Crystal, Symmetry, Functional, Magnetic moment per atom [μ_B/atom]
cubic Ag3Sb, Pm-3n, DFT (PBEsol), 0.0